DFT results

crystal	space group	case	method	relative permittivity εr (static, AMSET input)	effective polar optical phonon energy [meV]
lead-tin yellow type I (Pb₂SnO₄)	P4₂/mbc	-	phonons at Γ and the response to a field (r2SCAN)	12.8	43
rucklidgeite (PbBi₂Te₄)	-	temperature: 600, bands: hse06, carriers: holes, doping: 19	phonons at Γ and the response to a field (r2SCAN+rVV10)	87.9	15
monoclinic ordered CuGaTe₀.₅Se₁.₅	C2	-	phonons at Γ and the response to a field (r2SCAN)	12.6	28
orthorhombic magnesium tetraboride	Pnma	-	phonons at Γ and the response to a field (r2SCAN)	22.0	38
tetragonal ordered Cd₀.₈Zn₀.₂Se	I-4	temperature: 900, bands: hse06, carriers: electrons, doping: 19	phonons at Γ and the response to a field (r2SCAN)	10.1	26
CaBeSi2As4	I-4	-	phonons at Γ and the response to a field (r2SCAN)	12.9	42
triclinic ZnIn₃AsSe₄	P1	-	phonons at Γ and the response to a field (r2SCAN+rVV10)	10.9	25
chalcopyrite AgAlS2	I-42d	temperature: 600, bands: hse06, carriers: holes, doping: 19	phonons at Γ and the response to a field (r2SCAN)	7.6	42
AgCuAl2S4	I-4	temperature: 600, bands: hse06, carriers: holes, doping: 19	phonons at Γ and the response to a field (r2SCAN)	7.8	49
orthorhombic SrTa₈O₁₄ (strontium tantalum oxide)	Pbam	-	phonons at Γ and the response to a field (r2SCAN)	29.2	47
orthorhombic CuBeGaSe₃ (copper beryllium gallium selenide)	C222₁	temperature: 600, bands: hse06, carriers: electrons, doping: 19	phonons at Γ and the response to a field (r2SCAN)	10.0	38
Sr4BiNTe	I4mm	temperature: 600, carriers: holes, doping: 19	phonons at Γ and the response to a field (r2SCAN+rVV10)	17.6	24